amorphous InGaZnO4 with a low mass density of 4.75 g cm⁻³, O atom (bonded to 1 Ga and 2 Zn; 3.34 Å from the defect) at an O vacancy holding two H (charge +2; as one H on metal and a hydroxyl; the missing O was bonded to 1 In and 3 Zn; nearest metals Zn at 1.9 Å, In at 1.9 Å, Zn at 2.0 Å, Zn at 3.1 Å and Zn at 3.2 Å) by LAK on r²SCAN geometries (remark: such values missed their lab check; a learned potential made the glass) → quadrupole coupling C_Q of ¹⁷O 4.35 MHz